Computed values

formula & symmetry & theory & result \\
\hline
monoclinic LiSr$_2$Fe$_2$N$_3$ & No. 15 & DFT (r2SCAN) & mean Bader charge (Li) 0.85 e; mean Bader charge (Sr) 1.45 e; mean Bader charge (Fe) 0.63 e; mean Bader charge (N) -1.67 e \\
orthorhombic Sr$_2$Pt$_3$Al$_5$ & No. 72 & DFT (r2SCAN) & mean Bader charge (Sr) 1.35 e; mean Bader charge (Pt) -2.97 e; mean Bader charge (Al) 1.24 e \\
TbNi5Ge3 & Pnma & DFT (r2SCAN) & mean Bader charge (Tb) 1.61 e; mean Bader charge (Ni) -0.20 e; mean Bader charge (Ge) -0.21 e \\
trigonal CsRb$_2$Br$_3$ & No. 164 & r2SCAN+rVV10 & mean Bader charge (Cs) 0.83 e; mean Bader charge (Rb) 0.84 e; mean Bader charge (Br) -0.84 e \\
berthierite (FeSb2S4) & Pnma & DFT (r2SCAN) & mean Bader charge (Fe) 1.15 e; mean Bader charge (Sb) 1.23 e; mean Bader charge (S) -0.90 e \\
orthorhombic Sr$_2$Ca$_5$Al$_2$ & No. 64 & DFT (r2SCAN) & mean Bader charge (Sr) 0.23 e; mean Bader charge (Ca) 0.94 e; mean Bader charge (Al) -2.58 e \\
PS2 & P21 & r2SCAN+rVV10 & mean Bader charge (P) 0.88 e; mean Bader charge (S) -0.44 e \\
triclinic C$_{12}$H$_{14}$N$_2$O$_5$ & No. 2 & r2SCAN+rVV10 & mean Bader charge (C) 0.31 e; mean Bader charge (H) 0.14 e; mean Bader charge (O) -0.95 e; mean Bader charge (N) -0.48 e \\
YRu2Ga2C & P4/mmm & DFT (r2SCAN) & mean Bader charge (Y) 1.73 e; mean Bader charge (Ru) -0.19 e; mean Bader charge (Ga) -0.15 e; mean Bader charge (C) -1.05 e \\
triclinic La(H$_2$PO$_2$)$_3$ & No. 2 & DFT (r2SCAN) & mean Bader charge (La) 2.34 e; mean Bader charge (H) -0.57 e; mean Bader charge (P) 3.44 e; mean Bader charge (O) -1.54 e \\
triclinic C$_{16}$H$_{24}$Cl$_6$N$_2$Pt & No. 2 & r2SCAN+rVV10 & mean Bader charge (N) -1.35 e; mean Bader charge (H) 0.11 e; mean Bader charge (Pt) 1.10 e; mean Bader charge (C) 0.11 e; mean Bader charge (Cl) -0.46 e \\
monoclinic Y$_2$Ru$_2$In$_3$ & No. 12 & DFT (r2SCAN) & mean Bader charge (Y) 1.61 e; mean Bader charge (Ru) -1.37 e; mean Bader charge (In) -0.16 e \\
trigonal MgPd$_6$Cu$_2$ & No. 164 & DFT (r2SCAN) & mean Bader charge (Mg) 1.60 e; mean Bader charge (Pd) -0.33 e; mean Bader charge (Cu) 0.19 e \\
orthorhombic Y$_2$PdCuGa$_4$ & No. 38 & DFT (r2SCAN) & mean Bader charge (Y) 1.64 e; mean Bader charge (Pd) -1.17 e; mean Bader charge (Cu) -0.65 e; mean Bader charge (Ga) -0.36 e \\
monoclinic Sc$_3$BrCl$_7$ & No. 8 & r2SCAN+rVV10 & mean Bader charge (Sc) 1.88 e; mean Bader charge (Br) -0.68 e; mean Bader charge (Cl) -0.71 e \\
monoclinic Cs$_3$Sr$_2$PaTe$_6$ & No. 12 & r2SCAN+rVV10 & mean Bader charge (Cs) 0.76 e; mean Bader charge (Sr) 1.48 e; mean Bader charge (Pa) 1.97 e; mean Bader charge (Te) -1.20 e \\
MoSe4At & P-1 & r2SCAN+rVV10 & mean Bader charge (Mo) 1.20 e; mean Bader charge (Se) -0.25 e; mean Bader charge (At) -0.22 e \\
tetragonal SrPa$_4$O$_{10}$ & No. 139 & DFT (r2SCAN) & mean Bader charge (Sr) 1.62 e; mean Bader charge (Pa) 2.84 e; mean Bader charge (O) -1.30 e \\
monoclinic CuCo$_3$(PO$_4$)$_4$ & No. 6 & r2SCAN+U & mean Bader charge (Cu) 1.40 e; mean Bader charge (Co) 1.79 e; mean Bader charge (P) 3.87 e; mean Bader charge (O) -1.39 e \\
tetragonal WPdAu & No. 129 & DFT (r2SCAN) & mean Bader charge (W) 0.43 e; mean Bader charge (Pd) -0.33 e; mean Bader charge (Au) -0.10 e \\
MgIn12Sn3 & P4/mmm & DFT (r2SCAN) & mean Bader charge (Mg) 1.39 e; mean Bader charge (In) -0.08 e; mean Bader charge (Sn) -0.14 e \\
hexagonal PdCrS$_2$ & No. 194 & DFT (r2SCAN) & mean Bader charge (Pd) 0.16 e; mean Bader charge (Cr) 1.28 e; mean Bader charge (S) -0.72 e \\
tetragonal RhZn$_4$ & No. 87 & DFT (r2SCAN) & mean Bader charge (Rh) -0.78 e; mean Bader charge (Zn) 0.19 e \\
tau-boride Co$_{20}$Al$_3$B$_6$ & - & DFT (r2SCAN) & mean Bader charge (Co) -0.16 e; mean Bader charge (Al) 2.03 e; mean Bader charge (B) -0.49 e \\
orthorhombic Rb$_2$BeGeSe$_4$ & No. 70 & r2SCAN+rVV10 & mean Bader charge (Rb) 0.83 e; mean Bader charge (Be) 1.63 e; mean Bader charge (Ge) 1.07 e; mean Bader charge (Se) -1.09 e \\
rhombohedral Nb$_6$C$_3$N & No. 146 & DFT (r2SCAN) & mean Bader charge (Nb) 1.25 e; mean Bader charge (C) -1.91 e; mean Bader charge (N) -1.76 e \\
cubic La$_2$MgAl & No. 225 & DFT (r2SCAN) & mean Bader charge (La) 0.92 e; mean Bader charge (Mg) -0.05 e; mean Bader charge (Al) -1.78 e \\
orthorhombic WNi$_6$Sb & No. 25 & DFT (r2SCAN) & mean Bader charge (W) 0.79 e; mean Bader charge (Ni) -0.19 e; mean Bader charge (Sb) 0.38 e \\
rhombohedral LaIr$_2$PdAl$_4$ & No. 166 & DFT (r2SCAN) & mean Bader charge (La) 1.36 e; mean Bader charge (Ir) -3.30 e; mean Bader charge (Pd) -1.35 e; mean Bader charge (Al) 1.65 e \\
tetragonal ScZr$_2$Al$_2$ & No. 127 & DFT (r2SCAN) & mean Bader charge (Sc) 1.31 e; mean Bader charge (Zr) 0.75 e; mean Bader charge (Al) -1.41 e \\
monoclinic MgIn$_2$ & No. 10 & DFT (r2SCAN) & mean Bader charge (Mg) 1.42 e; mean Bader charge (In) -0.71 e \\
hexagonal Nb$_2$GeB & No. 194 & DFT (r2SCAN) & mean Bader charge (Nb) 1.23 e; mean Bader charge (Ge) -0.86 e; mean Bader charge (B) -1.59 e \\